Simulation summary

| crystal | space group | system | functional | remark | result |
|---|---|---|---|---|---|
| ZrMn$_2$O$_6$ | P$\bar{3}$1m | external pressure of 10 GPa | MACE-MPA-0 (machine-learned potential) | not the ground state; without LO-TO splitting | top optical phonon 733 cm⁻¹ |
| MgZn$_4$S$_5$ | R3m | - | PET-OMAD-S (machine-learned potential) | - | lowest optical phonon at the zone centre (negative if imaginary) 42.32 cm⁻¹ |
| Sc$_2$CoIn | P4/mmm | biaxially strained by -1.5% in the (100) plane | hybrid DFT (HSE06) | - | density of states within about 0.2 eV of the Fermi level 0.354 states/eV per atom; spin polarisation near the Fermi level -0.15 %; largest spin moment on one atom 1.820 μB; energy relative to the unstrained cell 3.026 meV/atom; mean in-plane stress, positive in tension -1.865 GPa |
| ZnCdGa4O8 | F-43m | - | LMBJ | doubtful | hole mass (harmonic mean over directions) 1.450 m_e |
| BaLi$_2$SiTe$_3$Se | Cm | - | rev-vdW-DF2 | - | energy of formation -1.0 eV per atom |
| La$_2$CoIrGe$_2$ | P$\bar{4}$m2 | - | DFT (PBEsol) | - | density of states within about 0.4 eV of the Fermi level 0.804 states/eV per atom; spin polarisation near the Fermi level 10.53 %; highest zone-centre vibration of the computed cell 247.5 cm⁻¹; largest spin moment on one atom 0.319 μB; energy of mixing from LaCoGe and LaIrGe in the P4/nmm structure 20.20 meV/atom |
| BaCu$_2$GeS$_3$Se | P1 | biaxially strained by -2% in the (100) plane | DFT (PBEsol) | - | lowest optical phonon at the zone centre (negative if imaginary) 38.18 cm⁻¹ |
| PtAu$_4$ | I4/m | biaxially strained by -0.75% in the (100) plane | DFT (r2SCAN) | without LO-TO splitting | top optical phonon 137 cm⁻¹ |
| SrAl$_2$C$_2$ | P$\bar{3}$m1 | - | RPA@r2SCAN | - | energy of formation -0.3 eV per atom |
| TiZr$_5$ | C2/m | - | DFT (r2SCAN) | - | lowest optical phonon at the zone centre (negative if imaginary) -74.00 cm⁻¹ |
| CaCu2Zn2 | I4/mmm | - | PET-MAD-S 1.6 (machine-learned potential) | - | lowest optical phonon at the zone centre (negative if imaginary) 94.31 cm⁻¹ |
| Lu2SbTe | C2/m | - | optB88-vdW | - | density of states within about 0.4 eV of the Fermi level 0.395 states/eV per atom |
| Pb$_3$CdS$_2$Se$_2$ | R$\bar{3}$m | - | DFT (PBEsol) | - | energy of formation -0.5 eV per atom |
| Cu$_2$As | P4/nmm | - | hybrid DFT (HSE06) | - | lowest optical phonon at the zone centre (negative if imaginary) 60.18 cm⁻¹ |
| AgGaSnO$_4$ | I$\bar{4}$ | - | hybrid DFT (HSE06) | - | volume 17 Å³ per atom |
| CsRb$_5$C$_2$O$_6$F$_2$ | Pm | - | DFT (r2SCAN) | - | volume 19 Å³ per atom |
| LaAuTe | P4/nmm | - | PET-OMat-S (machine-learned potential) | - | volume 29 Å³ per atom |
| Ba$_2$La$_2$Cu$_2$S$_4$TeSe | Amm2 | - | DFT (r2SCAN) | - | mean electron mass 0.73 electron masses |
| KRbLi$_2$I$_4$ | Amm2 | - | PBEsol+D3 | doubtful | hole mass (harmonic mean over directions) 0.759 m_e |
| Ag$_4$SiGeSe$_6$ | Cm | in the Ag$_4$SiGeS$_6$ lattice | MACE-MPA-0 (machine-learned potential) | - | lowest optical phonon at the zone centre (negative if imaginary) 12.83 cm⁻¹ |
| CdAs$_2$PbO$_6$ | R3 | - | SevenNet-l3i5 (machine-learned potential) | - | energy of formation -1.0 eV per atom |
| AlB$_4$N$_3$P$_2$ | R3m | - | hybrid DFT (HSE06) | - | calculated band gap 1.3 eV |
| W$_2$VSi$_2$Ge | Cmmm | - | r2SCAN+D3(BJ) | - | volume 14 Å³ per atom |
| TaZn$_3$ | P4/mmm | - | hybrid DFT (HSE06) | - | volume 15 Å³ per atom |